Calculated properties

Calculations on Mg on Si's site next to Mg on Si's site in 4H-SiC (space group P63mc) (4H polytype, charge 0, spin 2, on the hexagonal site of Si and the quasi-cubic site of Si, about C1 symmetry, nucleus: C with 3 Si at 1.84 to 1.86 Å and 1 Mg at 2.15 Å, 3.47 Å from the atom with the most spin, mean of 3 alike) with HSE06 (remark: a state with opposed spins is lower; the ground state is unsure) yield an isotropic ¹³C hyperfine coupling constant of 10.6 MHz, a ¹³C anisotropic hyperfine parameter b (A∥ = a + 2b) of 11.9 MHz, a Voronoi atomic spin population ρ of 0.503 electrons, a site-projected net spin of s character (PAW sphere) of 0.015 electrons and a local p-channel spin population (PAW-sphere projection) of 0.273 electrons.